Simulation summary

| Formula | Symmetry | Case | Method | Remark | Result |
|---|---|---|---|---|---|
| Sn/Ti(0001) (single adatom) | - | - | r2SCAN+rVV10 | this method missed its lab check on barriers | surface migration energy by the hopping mechanism, easiest direction 0.012 eV |
| elementary step CCN* → CN* + C* on CoAl(110) with mixed Al/Co termination | - | - | RPBE//rev-vdW-DF2 | not checked against measurements | reaction energy relative to isolated adsorbed species, without coadsorbate interactions -0.23 eV |
| low-density a-InGaZnO4 (ρ = 5.53 g/cm³) | - | metal with a share of the trapped electrons at an O vacancy holding one H (charge -1; with two electrons trapped on metals) | r2SCAN ΔSCF | not checked against measurements; a learned potential made the glass; some sites may ionize in a larger cell; some sites include a lasting rearrangement of the glass; most sites are probably less stable than at charge +1 | site-to-site variation (1σ) in the Ga 2p core-level shift across the 5 sites where the atom in question is Ga 0.31 eV |
| gaseous SnCl4(OMe2) | - | name: tetrachloro(dimethyl ether)tin | binary-encounter-Bethe (BEB) theory on G0W0 levels//ωB97X-D3(BJ) | not checked against measurements | total ionization cross section at an incident electron energy of 100 eV 23.7 Å²; total ionization cross section at an incident electron energy of 200 eV 18.5 Å²; total ionization cross section at an incident electron energy of 500 eV 10.6 Å²; total ionization cross section at an incident electron energy of 1000 eV 6.39 Å² |
| monoclinic HfO2(-111) hydroxylated to 2.3 bridged and 2.3 terminal OH groups/nm² | - | Cl atom (bonded to Si, and to Hf of the surface) of intact adsorbed SiCl2, adsorption density 0.76 nm⁻² | HSE06 ΔSCF on r2SCAN+rVV10 geometries | its lab check passed, but had no case like this; at best metastable, as a reacted form is lower | Cl 2p3/2 BE (vs. E_vac of the adsorbate-free surface, one-point calibration to experiment) 203.56 eV |
| reaction Si2Cl6* → 2 SiCl3* on Ni-terminated δ-Ni2Si(100) (axes b < a < c) precovered with 3.8 Cl per nm² | - | cell cross-section 1.05 nm^2 | r2SCAN+rVV10//rev-vdW-DF2 | the same calculation in rev-vdW-DF2 missed its lab check on clean surfaces' barriers; the layer rearranges into a higher form than its reference, and a lower one may exist; the barrier may be too high, as the path starts above the reactants' lowest state; the surface itself rearranges; only an estimate, as no saddle converged | transition-state energy relative to the adsorbed reactant 0.51 eV |
| Ru2Al3 | I4/mmm | Os2Al3-type structure, in shear on (001) along [010], other stresses relaxed | r²SCAN | - | shear-induced dilatation at 21% shear strain 3.7 %; shear-induced dilatation at 22.9% shear strain 4.4 %; shear-induced dilatation at 24.5% shear strain 5.0 %; shear-induced dilatation at 26.2% shear strain 5.7 %; shear-induced dilatation at 28% shear strain 6.6 % |
| otherwise H-covered Si(001)-2×1 with rebonded SB steps | - | reaction CH3* + H* → CH4(g) (recombinative desorption) at two neighbouring rebonded atoms at a step's foot (Si-CH3 and Ge-H), 4.73 nm² cell | RPBE//r2SCAN+rVV10 | not checked against measurements; a state with two lone dangling bonds may have a lower, spin-polarized form | overall reaction energy, products separated 1.34 eV; ΔE_rxn (adsorbed products, before desorption) 1.42 eV; desorption energy of the gaseous product -0.08 eV |
| HBr adsorbed on chlorinated α-Al2O3(0001), with 5.1 terminal Cl and 5.1 bridging OH per nm² | - | coverage 0.73 per nm², intact | ωB97M-V//r2SCAN+rVV10 | not checked against measurements | Ead (negative values indicate attraction to the surface) -0.13 eV |
| reaction Al(CH3)2Cl* → Al(CH3)2* + Cl* on Al-terminated θ-CuAl2(001) precovered with 1.1 iPr-amd per nm² | - | 1.83 nm² cell, iPr-amd: N,N'-diisopropylacetamidinate | r2SCAN+rVV10//rev-vdW-DF2 | the same calculation in rev-vdW-DF2 missed its lab check on clean surfaces' barriers | transition-state energy relative to the adsorbed reactant 0.38 eV; transition-state energy relative to the gas-phase reactant -1.11 eV |
| NbAl3 | I4/mmm | D022 structure, in biaxial tension in (001), equal strains in the plane, free along its normal | PBEsol | not checked against measurements | biaxial σ_ideal (true stress, first peak) 22.3 GPa; biaxial ε_eng at σ_peak 13.3 % |
| clean AlAs(110) | - | neutral O atom on As's site, 1.36 nm² cell | HSE06-D3(BJ)//r2SCAN+rVV10 | r2SCAN+rVV10 missed its lab check; includes a rearrangement of the surface; the dopant has lost some of that site's bonds | segregation energy from the 6th layer to the outermost layer, negative when segregation is favoured -1.12 eV; subsurface segregation energy from layer 6 to layer 2, negative if favored -0.69 eV; segregation energy from the sixth atomic layer to the third atomic layer, negative if favourable -0.02 eV; fourth-layer segregation energy, referenced to the sixth layer, negative if favourable 0.12 eV |
| (Mg, Mo) co-doped monoclinic HfO2 (P21/c) with 6.25% Mg and 6.25% Mo on the cation sites | - | zero external stress, random alloy modelled by one Hf28Mg2Mo2O64 SQS | HSE06 | not checked against measurements | computed energy band gap (counting any defect levels) 3.21 eV |
| monoclinic zirconia | - | N-N pair (N_O–N_O), charge +2, spin 1, on the O site with 3 Zr at a mean 2.09 Å and the O site with 3 Zr at a mean 2.09 Å, about C1 symmetry, nucleus: O with 3 Zr at 2.04 to 2.14 Å, 3.29 Å from the atom with the most spin | HSE06 | the ground state is unsure | Np↑ − Np↓ in the atom's PAW sphere 0.017 electrons |
| Ge(100)-(2×1), with one I on each dimer atom | - | etch step (*Ge)2(*GeI)GeI + H2O(g) → (*Ge)2(*GeI)Ge(OH) + HI(g) (H2O replacing I), 1.28 nm² cell | rev-vdW-DF2//r2SCAN+rVV10 | not checked against measurements | adsorption energy ΔE_ads of the unreacted species (more negative = more strongly bound) -0.26 eV; energy of the separated products relative to the separated reactants 0.77 eV; E(adsorbed products) − E(separated reactants) 0.41 eV; desorption energy of the gas-phase product 0.35 eV |
| beta-silicon nitride | P6_3/m, no. 176 | Ge-O pair (Ge_Si–O_N), global-minimum configuration found for each charge state | r²SCAN | not checked against measurements | min eig(Pij), elastic dipole tensor, q = -1, EF − E_VBM = 0 (positive for expansion) 0.8 eV; intermediate principal component of the defect elastic dipole in charge state -1, Fermi energy at the valence-band maximum, positive for a defect that expands the host 2.1 eV; largest principal value of the elastic dipole tensor in charge state -1 with the Fermi level at the VBM (positive for lattice expansion) 16.6 eV |
| 4H-silicon carbide | - | B-Cl pair (B_Si–Cl_C), 4H polytype, charge -1, spin 1/2, on the hexagonal site of C and the quasi-cubic site of Si, about C1 symmetry, nucleus: B with 3 C at 1.65 Å, part of the defect, 3.91 Å from the atom with the most spin | HSE06 | in a test radical the isotropic part was over 25% off the all-electron value | ¹¹B isotropic HFCC 1.37 MHz; A_dip(¹¹B) (A∥ = A_iso + 2A_dip) 0.34 MHz |
| wurtzite ZnS with 25% Ca on the cation sublattice | - | stress-free, Zn36Ca12S48 SQS supercell, one configuration, monodomain | PBEsol | not checked against measurements | piezoelectric stress constant e33 0.70 C/m2; piezoelectric stress constant e31 -0.41 C/m2; piezoelectric stress constant e15 -0.24 C/m2; effective piezoelectric stress coefficient e31,f of a clamped film -0.72 C/m2 |
| the aqueous oxidation of the Si-Si bond of SiH(SiH3)2-SiH3 (a cluster model of silicon) by H2O2 | - | 2 further explicit waters, etchant at 1 mol/L, multistep oxidation | r2SCAN-D4/SMD//B3LYP-D4 | this method missed its lab check; the change with temperature is unreliable | log10(k_Eyring/s⁻¹) per bond at 80 °C with 1 mol/L etchant -6.3 |
| near-interface dangling-bond defect on a C atom bonded to three Si atoms, in SiO2 on the polar (0001)/(000-1) surfaces of 4H-SiC | - | 0.8 Å into the 4H-SiC from interface 2, the C face, (000-1), of 4H-SiC against SiO2, total charge 0, reaction: C-H + HCl → C-Cl + H2 | r2SCAN + harmonic transition-state theory | one path at one site in one model; an end point may not be fully relaxed; the products have a lower arrangement; only H's modes are counted; no tunnelling; not checked against measurements | hydrogen/deuterium rate ratio of the back reaction at 125 °C 4.9; hydrogen/deuterium rate ratio of the back reaction at 400 °C 2.8 |
| Ru(CH2CHCHCH2)(CO)3* → Ru(CH2CHCHCH)(CO)3* + H* on Ru(0001) precovered with 1.9 CH2CHCHCH2/nm² | - | cell cross-section 1.59 nm^2 | rev-vdW-DF2 | this method missed its lab check on clean surfaces' barriers; a ligand is bound by another atom than usual | transition-state energy relative to the adsorbed reactant 0.29 eV |
| aqueous-phase complexation reaction Ru(OH)4(H2O)2 + C4H6O6 ⇌ Ru(C4H3O6)(OH)(H2O)2 + 3 H2O | - | ligand, in any protonation state: L-tartrate | LC-ωPBE-D3(BJ)/SMD//B3LYP-D4 with no outer waters | not checked against measurements, and ωB97M-V/SMD's mean absolute error on binding constants is 9.3 log units | log K at 25 °C 14.3 |
| amorphous Ga2O3 | - | Ga atom (bonded to 5 O; 3.62 Å from the defect) at an O vacancy holding two H (charge 0; as two H on metals; the missing O was bonded to 3 Ga; nearest metals Ga at 1.7 Å, Ga at 2.1 Å, Ga at 2.9 Å, Ga at 3.2 Å and Ga at 3.5 Å) | HSE06 on r2SCAN geometries | such values missed their lab check; a learned potential made the glass | C_Q (e²qQ/h) of ⁷¹Ga -9.3 MHz |
| La-doped polar orthorhombic ZrO2 (Pca2₁) with La on 6.25% of cation sites and charge-compensating vacancies on 1.56% of O sites | - | (001) film, 0% biaxial strain, Zr30La2O63 SQS cell, homogeneous polarization switching via the tetragonal phase | HSE06 on r2SCAN+rVV10 geometries | not checked against measurements | switching barrier Eb 41.2 meV per formula unit |
| the gas-phase protolysis Rh(C2H4)2(acac) + PH3 → Rh(C2H4)2(PH2) + Hacac | - | Hacac: acetylacetone (enol), acac: acetylacetonate | ωB97X-D3(BJ) | - | change in entropy from reactants to products at 298 K and 1 bar 47.4 J/(mol K); zero-point energy difference (products minus reactants) 4.9 kJ/mol |
| aqueous cleavage of the Si-N bond of Si(SiH3)2(NH2)-NHSiH3 (a cluster model of silicon-rich nitride) by HF with H3O⁺ | - | 3 more waters included explicitly, 1 mol dm⁻³ etchant with its components already associated, proceeds associatively | LC-ωPBE-D3(BJ)/SMD//B3LYP-D4 | this method missed its lab check; probably overstates the barrier, as another protonated group would leave first; rough, as its top isn't a saddle; ωB97M-V's Si-N barriers are far below those from measured etch rates | effective activation Gibbs energy at 25 °C (maximum rise above the lowest preceding minimum, reactants included) 26.0 kJ/mol; decadic logarithm of the Eyring–Polanyi rate per bond in s⁻¹ at 25 °C with the pre-formed etchant complex at 1 mol dm⁻³ 8.2 |
| adsorbate-free GaAs(110) | - | neutral S atom on As's site, periodic surface cell, 1.35 nm² | r2SCAN+rVV10 | - | Bader charge of S in the topmost layer -0.93 e; Bader partial charge on sulfur in the 2nd atomic layer -0.96 e; Bader charge of the S atom in the third atomic layer -0.96 e; net Bader charge of the sulfur atom in the fourth atomic layer -0.95 e; sixth-layer S Bader charge -0.96 e |
| heavily doped SiGe (F-43m) with 1.56% substitution of Si by V ([V] = 3.7×10²⁰ cm⁻³) | - | ordered alloy, periodically repeated neutral dopants, lattice constants fixed at the undoped r2SCAN values, no SOC | TASK on r2SCAN geometries | not checked against measurements | average energy of the majority-spin V d-derived valence-band level, referenced to the valence band maximum -0.40 eV; bottom of the majority-spin V d level in the valence band (above the valence band edge) -0.54 eV; top of the majority-spin vanadium d level in the valence band, referenced to the valence band top -0.24 eV; filling of the valence-band majority-spin V d level 100 %; share on V of the majority-spin V d level in the valence band 65 % |
| lone Al ad-atom directly on RuO2(110), with no layer in between | - | unreacted on the surface | r2SCAN+rVV10 | this method missed its lab check; the slab's magnetism may be an artefact | atomic binding energy to the surface, referenced to the atom in vacuum (positive if bound) 4.95 eV |
| tin atom replacing rhodium at the Σ3 [1-10](112) symmetric tilt grain boundary in RhAl of CsCl type | - | energetically preferred site, 0.87 nm² of boundary area per solute atom | r²SCAN | - | distance from the Sn solute to the nearest Rh atom 2.60 Å; distance from the Sn solute to the nearest Al atom 2.72 Å; Bader charge on the Sn solute atom -0.41 e; atomic volume of the Sn solute (Voronoi) 15.4 Å³ |
| one Cd atom on defect-free freestanding single-layer 1T-SnS2 | - | - | rev-vdW-DF2 on r2SCAN+rVV10 geometries | not checked against measurements; a lower state that displaces an atom of the sheet isn't counted | Eb for penetration through the sheet, from the most stable site 1.92 eV |
| lone V ad-atom directly on RuAl(110), with no layer in between | - | - | transition-state theory on r2SCAN+rVV10 with rev-vdW-DF2's prefactor | this method missed its lab check on barriers; the program warned about an electronic state; functionals disagree on its spin; the slab's magnetism may be an artefact | adatom hop rate per path along the second-easiest diffusion direction at 25 °C 0.00014 s⁻¹; adatom hop rate per path along the second-easiest diffusion direction at 100 °C 0.32 s⁻¹; adatom hop rate per path along the second-easiest diffusion direction at 250 °C 2300 s⁻¹; adatom hop rate per path along the second-easiest diffusion direction at 400 °C 310000 s⁻¹ |